First-principles data

tetragonal silver scandium germanide Ag$_2$ScGe (space group P4/mmm) by PET-OMat-S (machine-learned potential) → incompressibility 79 GPa
hexagonal CoPd$_5$ intermetallic (space group P$\bar{6}$2m), ε$_{biax}$ = +0.75% in the (10$\bar{1}$0) plane by MEAM (force field) → E(ε) − E(0) 1.678 meV atom⁻¹, average in-plane stress (σ$_{xx}$ + σ$_{yy}$)/2 (tensile > 0) 2.541 GPa
monoclinic strontium calcium indium arsenide Sr$_2$CaIn$_2$As$_4$ (space group C2/m) by HSE06 → mean bond length at the Sr site for 5-fold coordination 3.138 Å, mean bond length at the Ca site for 5-fold coordination 3.087 Å
Mg4TaVAs6 (space group Cm) by PET-OMAD-S (machine-learned potential) (remark: without LO-TO splitting) → highest optical phonon frequency at Γ 351 1/cm
rhombohedral ordered In$_{0.4}$Al$_{0.6}$P$_{0.8}$Sb$_{0.2}$ (space group R3m), +2% equibiaxial strain in (11$\bar{2}$0), other strain components zero by PBEsol → E(ε) − E(0) 9.662 meV atom⁻¹, average in-plane stress (σ$_{xx}$ + σ$_{yy}$)/2 (tensile > 0) 3.093 GPa
trigonal ScTlGeF$_6$ (space group P312) by GLLB-SC → calculated bandgap energy 7.0 eV
tetragonal bismuth tantalum selenide BiTaSe$_4$ (space group I4$_1$/a) by MACE-MPA-0 (machine-learned potential) → enthalpy of formation -0.3 eV/atom
In3BiO7 (space group Cmcm) by r²SCAN → calculated density 7.875 g/cc, average nearest-neighbor distance 2.126 Å, length of lattice vector a 7.297 Å, b-axis length 10.35 Å, lattice parameter c 7.429 Å, mean bond length at the In site for 7-fold coordination 2.301 Å
tetragonal vanadium rhenium copper arsenide V$_4$ReCu$_3$As$_4$ (space group I4mm) by PET-MAD-S 1.6 (machine-learned potential) → shear modulus (VRH average) 44.83 GPa, Hill Young's modulus E$_H$ 122.2 GPa, maximum zone-centre vibrational frequency of the computational cell 328.8 1/cm, ν$_H$ 0.363, longitudinal acoustic velocity (polycrystalline average) 4.954 km s⁻¹, polycrystalline transverse sound velocity 2.297 km s⁻¹
tetragonal NbTi$_2$Ru intermetallic (space group P4/mmm) by PBEsol → directionally averaged resistivity–mean free path product 7.617 10⁻¹⁶ Ω m², ρλ perpendicular to the c-axis 6.104 10⁻¹⁶ Ω m², c-axis resistivity–mean free path product 15.11 10⁻¹⁶ Ω m², ν$_H$ 0.329, longitudinal acoustic velocity (polycrystalline average) 5.868 km s⁻¹, polycrystalline transverse sound velocity 2.960 km s⁻¹
TiAl2 (space group P63/mmc), on the lattice of ScAl2 by r²SCAN (remark: doubtful: the average over energy may be far from the value at the Fermi level itself, and can even change the other way) → D(E) averaged from about 0.4 eV below to about 0.4 eV above E$_F$ 0.509 states/eV per atom
monoclinic ordered CuInS$_{0.5}$Te$_{1.5}$ (space group C2) by mBEEF → effective mass of electrons 0.06 m₀
monoclinic La$_3$Y$_2$LuSe$_3$S$_3$ (space group Cm) by PET-MAD-S 1.6 (machine-learned potential) → cell volume per atom 25 Å^3/atom
SrAl2 (space group Imma) by r²SCAN → bulk resistivity at room temperature 26 micro-ohm cm
tetragonal rubidium silver calcium hydride RbAgCaH$_4$ (space group I4mm) by PBEsol (remark: without LO-TO splitting) → highest optical phonon frequency at Γ 1486 1/cm
RbAuSe2O8 (space group P-1) by SevenNet-0 (machine-learned potential) → shear modulus (VRH average) 4.77 GPa, Hill Young's modulus E$_H$ 12.37 GPa, maximum zone-centre vibrational frequency of the computational cell 890.9 1/cm, ν$_H$ 0.296, longitudinal acoustic velocity (polycrystalline average) 1.940 km s⁻¹, polycrystalline transverse sound velocity 1.044 km s⁻¹
cubic LaScZn$_2$ intermetallic (space group Fm$\bar{3}$m) by r²SCAN → length of lattice vector a 7.141 Å, calculated density 5.738 g/cc, average nearest-neighbor distance 3.092 Å
Ti4Cu3Hg (space group I4/mmm) by r²SCAN → D(E) averaged from about 0.2 eV below to about 0.2 eV above E$_F$ 1.172 states/eV per atom
cubic Li$_3$Tl intermetallic (space group Fm$\bar{3}$m), under an applied pressure of 4.5 GPa by rVV10 → D(E) averaged from about 0.2 eV below to about 0.2 eV above E$_F$ 0.357 states/eV per atom, mean Fermi velocity ⟨v$_F$⟩ 9.001 10⁵ m/s
CaAl2Te4 (space group P4/nbm), +0.5% biaxial strain in the (001) plane by PBEsol (remark: without LO-TO splitting) → highest optical phonon frequency at Γ 362 1/cm
cubic NaAg$_3$SiSe$_4$ (space group P$\bar{4}$3m) by r²SCAN → enthalpy of formation -0.3 eV/atom
Mg2CdO3 (space group P-3m1) by vdW-DF3-opt1 → calculated direct band gap 2.233 eV
Al2In2AsSb3 (space group C2) by EV93 → hole effective mass m$_h$* harmonically averaged over directions 0.140 m₀
tetragonal AgIr$_7$ intermetallic (space group P4/mmm) by r²SCAN → calculated density 20.70 g/cc, average nearest-neighbor distance 2.691 Å, length of lattice vector a 2.724 Å, lattice parameter c 15.71 Å, average distance from the Ir site to its 12 nearest neighbors 2.729 Å